DFT results

compound; symmetry; system; theory; remark; result
GeTiCSn; #25; (001) biaxial strain, ε = +0.5%; PET-OMAD-S (machine-learned potential); -; "strain energy 0.175 meV per atom; average in-plane normal stress (+ tensile, − compressive) 0.263 GPa"
rhombohedral GeTe; -; uniaxial strain ε = +2.4% along [0001]; PBEsol; -; "strain energy 2.002 meV per atom; tension-positive uniaxial stress 1.044 GPa"
PdPtCoFe₉; #6; uniaxial strain ε = -0.8% along [001]; EAM (force field); -; "strain energy 0.487 meV per atom; tension-positive uniaxial stress -1.658 GPa"
ordered In₀.₂₅Ga₀.₂₅Al₀.₅As₀.₂₅Sb₀.₇₅; #6; uniaxial strain ε = -1% along [010]; PBEsol; -; "strain energy 0.705 meV per atom; tension-positive uniaxial stress -0.757 GPa"
ordered In₀.₇₅Ga₀.₂₅As₀.₂₅Sb₀.₇₅; #8; uniaxial strain ε = +0.75% along [100]; PET-OMat-S (machine-learned potential); -; "strain energy 0.367 meV per atom; tension-positive uniaxial stress 0.489 GPa"
AgK₅Se₃; #189; (0001) biaxial strain, ε = +0.75%; PBEsol; -; "strain energy 0.583 meV per atom; average in-plane normal stress (+ tensile, − compressive) 0.374 GPa"
Al₂InP₃; #25; (010) biaxial strain, ε = -2.4%; GFN1-xTB (tight binding); -; "strain energy 10.51 meV per atom; average in-plane normal stress (+ tensile, − compressive) -3.099 GPa"
ordered W₀.₄Mo₀.₆; #12; under uniaxial strain of +1.5% in the [100] direction, other dimensions fixed; EAM (force field); -; "strain energy 5.300 meV per atom; tension-positive uniaxial stress 7.054 GPa"
Ga2AlPAs2; C2; +1.5% biaxial strain in the (001) plane; MACE-MPA-0 (machine-learned potential); -; "strain energy 3.399 meV per atom; average in-plane normal stress (+ tensile, − compressive) 1.567 GPa"
wurtzite BeO; -; under uniaxial strain of +3% in the [112̄0] direction, other dimensions fixed; PBEsol; -; "strain energy 7.628 meV per atom; tension-positive uniaxial stress 11.98 GPa"
Al₂InP₂As; #156; +3.38% shear, axes [11̄00] and [112̄0]; SevenNet-l3i5 (machine-learned potential); -; "strain energy 2.981 meV per atom; σ_shear 1.213 GPa"
ordered Ga₀.₅Al₀.₅P₀.₅As₀.₅; #156; +1% (0001) biaxial strain, out-of-plane dimension fixed; PET-OMat-S (machine-learned potential); -; "strain energy 2.438 meV per atom; average in-plane normal stress (+ tensile, − compressive) 1.718 GPa"
ordered MgSn₀.₅Ge₀.₅O₃; #146; (112̄0) biaxial strain, ε = -2%; PBE+D3(BJ); -; "strain energy 8.373 meV per atom; average in-plane normal stress (+ tensile, − compressive) -6.580 GPa"
CuAl; #11; (010) biaxial strain, ε = -1%; PBEsol; doubtful; strain energy 1.973 meV per atom
Cu₆TeSe₅; #156; +2% (0001) biaxial strain, out-of-plane dimension fixed; PBE; -; "strain energy 5.480 meV per atom; average in-plane normal stress (+ tensile, − compressive) 2.377 GPa"
ordered Ge₀.₇Si₀.₃; #160; uniaxial strain ε = +1.5% along [0001]; PBE; -; "strain energy 2.203 meV per atom; tension-positive uniaxial stress 2.088 GPa"
K2Hg3Ge2S8; C2; +3.38% shear strain between [001] and [010]; PBE; -; "strain energy 0.850 meV per atom; σ_shear 0.290 GPa"
ZnPtY₂; #123; (001) biaxial strain, ε = -0.5%; SevenNet-l3i5 (machine-learned potential); -; "strain energy 0.325 meV per atom; average in-plane normal stress (+ tensile, − compressive) -0.465 GPa"
Sc5InN6; C2/m; +0.8% biaxial strain in the (001) plane; MACE-MPA-0+D3(BJ) (machine-learned potential); -; "strain energy 1.940 meV per atom; average in-plane normal stress (+ tensile, − compressive) 3.348 GPa"
sphalerite-type CdTe; -; +1% (110) biaxial strain, out-of-plane dimension fixed; PET-OMAD-S (machine-learned potential); -; "strain energy 1.980 meV per atom; average in-plane normal stress (+ tensile, − compressive) 0.909 GPa"
Bi₂Te₂Se; #160; uniaxial strain ε = +0.8% along [11̄00]; PET-OMat-S+D3(BJ) (machine-learned potential); -; "strain energy 0.244 meV per atom; tension-positive uniaxial stress 0.304 GPa"
LiH; Fm-3m; +3% uniaxial strain along [110]; PBE; -; "strain energy 1.680 meV per atom; tension-positive uniaxial stress 2.597 GPa"
Co₃Ir; #65; (001) biaxial strain, ε = -3%; SevenNet-l3i5 (machine-learned potential); -; "strain energy 32.83 meV per atom; average in-plane normal stress (+ tensile, − compressive) -15.10 GPa"
PbSnSeTe; #123; uniaxial strain ε = +3% along [001]; r2SCAN; -; "strain energy 9.144 meV per atom; tension-positive uniaxial stress 2.969 GPa"
Pd₅La; #191; +3% (0001) biaxial strain, out-of-plane dimension fixed; PET-MAD-S 1.6 (machine-learned potential); -; "strain energy 29.44 meV per atom; average in-plane normal stress (+ tensile, − compressive) 8.003 GPa"
monoclinic GaInO₃; #12; (001) biaxial strain, ε = +1.6%; PET-OMAD-S (machine-learned potential); -; "strain energy 5.101 meV per atom; average in-plane normal stress (+ tensile, − compressive) 4.061 GPa"
ordered Hf₀.₂₅Zr₀.₇₅O₂; #25; (010) biaxial strain, ε = +3%; PBEsol; -; "strain energy 17.46 meV per atom; average in-plane normal stress (+ tensile, − compressive) 7.556 GPa"
AgLi; #156; uniaxial strain ε = +1% along [112̄0]; PET-OMat-S (machine-learned potential); -; "strain energy 0.043 meV per atom; tension-positive uniaxial stress 0.284 GPa"
BaLiAs; #187; +2.4% (0001) biaxial strain, out-of-plane dimension fixed; PBE; -; "strain energy 8.467 meV per atom; average in-plane normal stress (+ tensile, − compressive) 2.009 GPa"
Pb₃MgO₄; #107; (001) biaxial strain, ε = +2.25%; LDA; -; "strain energy 7.943 meV per atom; average in-plane normal stress (+ tensile, − compressive) 3.060 GPa"
InGaAsBi; #25; (100) biaxial strain, ε = -1.2%; PBE; -; "strain energy 2.144 meV per atom; average in-plane normal stress (+ tensile, − compressive) -0.949 GPa"
hexagonal diamond Si; -; (0001) biaxial strain, ε = +3%; MACE-MPA-0 (machine-learned potential); -; "strain energy 22.58 meV per atom; average in-plane normal stress (+ tensile, − compressive) 5.572 GPa"